{"compound": "epsilon-Fe3N", "system": "+2% biaxial strain in the (11-20) plane", "method": "TPSS", "magnetization M [μB/atom]": 1.54, "experimental value": "unstrained Fe3N (ε, P6322): saturation moment per atom 1.49 μB (298 K)"}
{"compound": "CsBe3FeF9", "space_group": "P1", "method": "r²SCAN", "magnetization M [μB/atom]": 0.29}
{"compound": "Co8Si3Ge", "space_group": "Pm", "system": "-3% uniaxial strain along [010], other dimensions held", "method": "PBEsol", "magnetization M [μB/atom]": 0.11}
{"compound": "KYCr2O6", "space_group": "P-6m2", "method": "PBE", "magnetization M [μB/atom]": 0.30}
{"compound": "FeCoW2O8", "space_group": "P2", "system": "+3% biaxial strain in the (001) plane", "method": "PBE", "magnetization M [μB/atom]": 0.58}
{"compound": "Fe2CoPd", "space_group": "P4/mmm", "system": "-0.8% uniaxial strain along [100]", "method": "RPBE", "magnetization M [μB/atom]": 1.98}
{"compound": "Ca2FeSnO6", "space_group": "P4/mmm", "method": "LDA", "magnetization M [μB/atom]": 0.34}
{"compound": "B2 MnPt", "space_group": "Pm-3m", "method": "PBE", "magnetization M [μB/atom]": 0.00}
{"compound": "La2TiFeO6", "space_group": "P4/mmm", "method": "r²SCAN", "magnetization M [μB/atom]": 0.39}
{"compound": "Cs2CoSiO4", "space_group": "Cmc2_1", "system": "spins ferromagnetic", "method": "LAK", "magnetization M [μB/atom]": 0.38}
{"compound": "Ca4V2O7", "space_group": "Cmce", "method": "PBE+U", "magnetization M [μB/atom]": 0.00}
{"compound": "Zn2V2SiO7", "space_group": "P-42_1m", "method": "r²SCAN", "magnetization M [μB/atom]": 0.00}